La4SnPS2 (P2/m), 119Sn Mössbauer spectrum
functional: r2SCAN+rVV10
Sn IS vs. CaSnO3 or SnO2: 2.05 mm/s
QS(Sn): -0.13 mm/s
Sn-site V_zz: 1.48 ×10²¹ V/m²
asymmetry parameter of the electric field gradient at Sn: 0.76

Cu2CoF8 (#2)
functional: r2SCAN+U+rVV10
elastic stiffness C45: 9.2 GPa
elastic stiffness C46: 5.8 GPa
elastic stiffness C56: 21.0 GPa

Hf2RhPd5 (#55)
functional: r2SCAN
imaginary dielectric function ε_2 (interband only) at 0.5 eV: 15
imaginary dielectric function ε_2 (interband only) at 0.75 eV: 5.8
imaginary dielectric function ε_2 (interband only) at 1 eV: 4.2
imaginary dielectric function ε_2 (interband only) at 1.25 eV: 8.0
imaginary dielectric function ε_2 (interband only) at 1.5 eV: 11
imaginary dielectric function ε_2 (interband only) at 2 eV: 28

Tl2Pb3US6 (C2/m)
functional: r2SCAN+rVV10
magnitude of m_s(U) with SOC: 1.79 μ_B

ThB4O8 (#15)
functional: r2SCAN
m_e*[001]: 4.3 m₀
m_e*[010]: 5.4 m₀

C10H11BrN3O3Re (#2)
functional: r2SCAN+rVV10 shifted to the HSE06 gap
principal refractive index at 589 nm (19° from a): 1.85
589 nm refractive index along an indicatrix axis inclined at 57° to b: 1.90
principal refractive index at 589 nm (axis inclined 32° to c): 1.99

TiNbCo2 (#123)
functional: r2SCAN
remark: metallic, and in good metals electrons carry most of the heat
ratio of bulk modulus to shear modulus: 2.25
longitudinal sound velocity: 6.09 km/s
v_t: 3.22 km/s
Debye sound velocity v_D: 3.59 km/s
Debye temperature: 444 K
lower limit of lattice thermal conductivity: 1.2 W/m·K

Pd2Al3 (#139)
functional: r2SCAN
average volume per atom: 14.5 Å^3/atom